Calculated properties

Crystal; Space group; System; Theory; Remark; Total (electronic + ionic) dielectric constant; measured
ordered Sc0.5Al0.5N; #160; -; DFT-PBEsol; -; 11.2; -
ordered Na0.5Li2.5Sb; #156; -; DFT-PBEsol; -; 12.9; -
zinc-blende GaP; -; (111)-plane biaxial strain: -3%, cell clamped out of plane; DFT-PBEsol; -; 12.0; unstrained GaP (cubic, F-43m): static permittivity = 11.1
rock-salt CaS; -; at 4 GPa; DFT-PBEsol; -; 10.7; CaS (Fm-3m) at ambient pressure: static permittivity = 9.3
ScInN2; R-3m; -; DFT-PBEsol; -; 42.4; -
HfNiGe; #216; -; DFT-PBEsol; doubtful; 24.0; -
Ba2AsCl; #166; -; DFT-PBEsol; doubtful; 17.4; -
La2Se2S; #164; -; DFT-PBEsol; doubtful: it relaxed to a cell whose proportions differ from the given one's by over 8%; 26.5; -
Ga3BP4; #215; -; DFT-PBEsol; doubtful; 12.7; -
LuYO3; P3m1; -; DFT-PBEsol; -; 19.7; -
YScN2; #156; -; DFT (LDA); -; 16.5; -
MgCdBeS3; #156; -; DFT-PBEsol; -; 8.6; -